Task: estimate the r2SCAN result for Li_i in diamond-cubic germanium (at the measured lattice, charge +1) (remark: such values missed their lab check; one k-point can split like atoms by about 0.3 eV).
Answer: initial-state Ge 2p core-level binding-energy shift relative to the perfect crystal, averaged over 4 atoms 2.5 Å from the defect center 0.36 eV, initial-state Ge 2p core-level binding-energy shift relative to the perfect crystal, averaged over 2 atoms 2.8 Å from the defect center 0.32 eV, initial-state Ge 2p core-level binding-energy shift relative to the perfect crystal, averaged over 4 atoms 2.9 Å from the defect center 0.32 eV and initial-state Ge 2p core-level binding-energy shift relative to the perfect crystal, averaged over 5 atoms 4.7 Å from the defect center 0.19 eV

Task: estimate the r2SCAN result for P on Ge's site next to interstitial O in zinc-blende SiGe (F-43m) (an ordered alloy, charge +1) (remark: such values missed their lab check; one k-point can split like atoms by about 0.3 eV).
Answer: Ge 2p initial-state CLS (binding-energy scale, perfect-crystal reference) of one atom at a distance of 3.2 Å from the defect centre 0.30 eV, initial-state Ge 2p core-level binding-energy shift relative to the perfect crystal, averaged over 2 atoms 3.4 Å from the defect center 0.17 eV, Ge 2p initial-state CLS (binding-energy scale, perfect-crystal reference) of one atom at a distance of 3.5 Å from the defect centre 0.39 eV, Ge 2p initial-state CLS (binding-energy scale, perfect-crystal reference) of one atom at a distance of 3.6 Å from the defect centre 0.39 eV, Ge 2p initial-state CLS (binding-energy scale, perfect-crystal reference) of one atom at a distance of 4.6 Å from the defect centre 0.30 eV and initial-state Ge 2p core-level binding-energy shift relative to the perfect crystal, averaged over 2 atoms 4.7 Å from the defect center 0.32 eV

Q: What does r2SCAN give for a vacancy of O next to a vacancy of O in rutile GeO2 (P42/mnm) (charge 0) (remark: such values missed their lab check)?
A: The Ge 2p initial-state CLS (binding-energy scale, perfect-crystal reference) of one atom at a distance of 3.3 Å from the defect centre is 0.38 eV, the mean initial-state O 1s binding energy shift from the pristine crystal for 2 atoms at 3.6 Å from the defect centre, 3rd highest in value of 3 inequivalent sets there is 0.10 eV, the ΔE_B(O 1s) relative to the perfect crystal (initial state, mean of 2 atoms 3.6 Å from the defect centre, 2nd highest value among 3 kinds of site there) is 0.28 eV, the initial-state O 1s core-level binding energy shift relative to pristine bulk, averaged over 2 atoms at 3.6 Å from the defect center (highest value among 3 inequivalent site types at that distance) is 0.38 eV, the initial-state O 1s core-level binding-energy shift relative to the perfect crystal, averaged over 2 atoms 3.7 Å from the defect center is -0.05 eV and the O 1s initial-state CLS (binding-energy scale, perfect-crystal reference) of one atom at a distance of 5.1 Å from the defect centre is 0.43 eV.